First-principles data

formula  case  functional  remark  anisotropic HFCC b(⁴⁷Ti) in A∥ = A_iso + 2b [MHz]
rutile titania  H_i center, charge 0, spin 1/2, about C1 symmetry, nucleus: Ti with 6 O at 1.88 to 2.02 Å, 2.83 Å from the atom with the most spin  HSE06  hardly checked against measurements for such a metal; the orbital term is left out, and may be large  -1.50